First-principles data

rhombohedral Cd3HgSTe3 in R3m was studied in r2SCAN, where its ΔE_f equals -0.50 eV/atom.
the (010) monoclinic Ga4PAsSb2 surface in Cm (film 6.2 angstroms in thickness) was studied in HSE06@PBE, where its conduction band minimum below the vacuum level equals 4.60 eV.
hexagonal TaWS2Se2 in P-6m2 was studied in vdW-DF-cx (remark: doubtful), where its D(E) averaged from about 0.4 eV below to about 0.4 eV above E_F equals 0.373 states/eV per atom.
Within SevenNet-0 (machine-learned potential), the (11-20) surface plane of rhombohedral magnesium zinc oxide (Mg3ZnO4) in R-3m (film 6.0 angstroms in thickness) is found to have a surface energy σ of 1.92 J m⁻².
Within r2SCAN, the (101) surface plane of tetragonal calcium cobalt arsenide (CaCo2As2) in I4/mmm (film 11.2 angstroms in thickness) is found to have a D(E) averaged from about 0.2 eV below to about 0.2 eV above E_F of 0.605 states/eV per atom, a spin polarization P close to the Fermi level of 0.49 % and a maximum local spin moment of 1.168 μB.
The (010) surface of W2MoN3 in Cm (5.7 Å film) was studied in PET-MAD-S 1.6 (machine-learned potential), where its surface energy σ equals 1.99 J m⁻².
The (100) surface plane of orthorhombic tantalum vanadium carbide (Ta2VC3) in Immm (film 9.2 angstroms in thickness) was studied in MACE-MPA-0 (machine-learned potential), where its surface energy σ equals 2.49 J m⁻².
tetragonal cesium strontium antimonide (Cs5Sr2Sb3) in I4/mmm was studied in PBE, where its length of lattice vector a equals 5.988 Å, its c-axis length equals 27.98 Å, its mass density equals 3.988 g/cm3, its mean distance to the closest neighbouring atom equals 3.765 Å and its mean separation ⟨d⟩ between antimony and its 4 closest neighbors equals 3.633 Å.